Simulation summary

Formula  System  Theory  Remark  ⁷¹Ga NMR quadrupolar coupling parameter C_Q [MHz]  Asymmetry ηQ of the quadrupole coupling tensor
low-density amorphous InGaZnO4 (5.24 g/cm³)  Ga atom (neighbours O at 1.84, 1.86 and 1.96 Å; H at 1.58 Å; nearest metal In at 2.80 Å; 1.58 Å from the defect) at an O vacancy holding two H (charge 0; as two H on metals; the missing O was bonded to 2 In and 1 Ga; nearest metals Ga at 1.8 Å, In at 2.3 Å, In at 2.4 Å, Ga at 3.2 Å and Ga at 3.4 Å)  LAK on r2SCAN geometries  such values missed their lab check; a learned potential made the glass  24.6  0.11